DFT results

Calculations on [V(NH₃)(OH)(H₂O)₄]²⁺ in aqueous solution (geometry: octahedral, multiplicity: 3) with ωB97M-V/SMD//B3LYP-D4 with no outer waters yield an intrinsic atomic orbital (IAO) charge of the V atom of 1.47 e, an intrinsic atomic orbital charge on the ammonia ligand of 0.25 e, an average IAO charge per water ligand of 0.18 e, a sum of IAO atomic charges over the OH ligand of -0.43 e, an intrinsic atomic orbital (IAO) charge of the most positive hydrogen of 0.445 e and a Nα − Nβ on V of 2.01.